At the r²SCAN+rVV10 level, the reaction OH* + EtOH → OEt* + H2O (surface group's replacement) on hydroxylated β-Ga2O3(010), with 5.8 terminal OH and 5.8 bridging OH per nm² (1.37 nm² cell) shows a Bader net atomic charge on the reacting Ga atom, transition state of 2.03 e and a Bader net atomic charge on the reacting H atom, transition state of 0.63 e. According to r²SCAN+rVV10, the etch step *PH + HCl(g) → Cl (on 1 Ga) + *PH-H (HCl splitting its H-Cl bond; once the site has reacted with 1 HCl) on adsorbate-free GaP(110) (1.25 nm² supercell) has a QTAIM charge of the reacting Ga atom in the transition state of 1.01 e, a QTAIM charge of the reacting P atom in the transition state of -0.06 e, a QTAIM charge of the reacting Cl atom in the transition state of -0.48 e and a QTAIM charge of the reacting H atom in the transition state of 0.19 e.